Computed values

- (OH + H)/Si0.5Ge0.5(100) (Si–OH and Ge–H on each dimer, alternate sides of the row), Cl atom (in Cl3Si; bonded to Si; one of 3 alike) of reacted SiHCl3 (split into Cl3HOSi (with OH from the slab, with no bond to the surface) and H (on Si)), θ = 0.82 nm⁻²: r2SCAN ΔSCF on r2SCAN+rVV10 geometries (remark: its lab check passed, but had no case like this; one random arrangement of the alloy; other products may be lower) Cl 2p3/2 core-level binding energy (CLBE, from the surface's pre-adsorption vacuum level, aligned to one measured peak) 204.92 eV